Simulation summary

According to HSE06-D3(BJ)//r2SCAN+rVV10, the reaction [C6H6N]H* + Ru(EtCp)2 → [C6H6N]Ru(EtCp)* + EtCpH (Ru(EtCp)2 = bis(ethylcyclopentadienyl)ruthenium) at a full inhibitor layer of aniline (bound by aniline → aniline*; 3.3 per nm²) on F-terminated amorphous HfO2 (6.7 F nm⁻²) (cell footprint 1.19 nm²) (remark: not checked against measurements; a higher saddle may lie on the way; a spectator ligand has slipped on or left its metal; one patch of a glass that a learned potential made; the slab has a lower form) has an apparent activation energy relative to the separated reactants of 3.90 eV and an activation barrier from the adsorbed state of 4.80 eV.
At the HSE06-D3(BJ)//r2SCAN+rVV10 level, the reaction O-H* + Ir(MeCp)(chd) → O-Ir(chd)* + MeCpH (Ir(MeCp)(chd) = (1,3-cyclohexadiene)(methylcyclopentadienyl)iridium) at a full inhibitor layer of (dimethylamino)trimethylsilane (bound by SiMe3(NMe2) + H* → SiC3H9* + C2H7N; 2.8 per nm²), less one molecule per cell, on OH-terminated amorphous SiO2 (4.1 OH nm⁻²) (cell footprint 1.45 nm²) (remark: not checked against measurements; one patch of a glass that a learned potential made; the slab has a lower form) shows an apparent activation energy relative to the separated reactants of 1.44 eV, an activation barrier from the adsorbed state of 2.23 eV, a shift of the transition-state energy by the inhibitor, inhibited less uninhibited surface, each at its best site of 0.63 eV, an energy of the adsorbed products relative to the separated reactants of 0.77 eV and an energy of the separated products relative to the separated reactants of 1.40 eV.
According to optB88-vdW//r2SCAN+rVV10, the reaction MoOCl4 → MoCl4* + O* on bare ruthenium(10-10) (cell footprint 0.92 nm²) (remark: not checked against measurements; its electronic state is in doubt; r2SCAN+rVV10's magnetism here may be an artefact) has an energy change from isolated reactants to adsorbed products, surface annealed of -6.10 eV.
According to transition-state theory on r2SCAN+rVV10, the reaction [C6H6N]* + SiH3(NSi2H6) → NSi2H6* + [C6H6N]SiH3 at a full inhibitor layer of aniline (bound by aniline → C6H6N* + ½ H2; 5.4 per nm²), less one molecule per cell, on bare copper(111) (10 Pa gas pressure, 1.48 nm² cell) (remark: not checked against measurements; a higher saddle may lie on the way; from a constrained structure, not a true saddle; the top may be a constrained point on the way into the layer; with estimated vibrations) has a log10 of the pre-exponential factor for the reaction from the adsorbed state in s⁻¹ at 250 °C of 12.1 and a log10 of the forward rate constant from the adsorbed state (s⁻¹) at 250 °C of -3.9.